{"compound": "wurtzite CoO(0001) with 5.7 bridging OH per nm² (a model of cobalt's native oxide) versus amorphous SiO2 with 4.1 OH per nm²", "system": "initial uptake of MoCl5 after the inhibitor acetylacetone (enol) (100 Pa; a full layer wherever it stays), precursor gas at 10 Pa", "method": "transition-state theory on optB88-vdW//r2SCAN+rVV10 (no better than guessing on published processes)", "remark": "r2SCAN+rVV10 missed its lab check on sticking probabilities; first steps on ideal surfaces, not a film's selectivity; one patch of a glass that a learned potential made; the slab has a lower form; this approach missed its lab check on selectivity; this method nearly closes the oxide's gap; uptake on SiO2 may be too low; uptake on oxidised Co may be too high", "log10 of the uptake rate on oxidised Co over that on SiO2 (250 °C)": 0.0}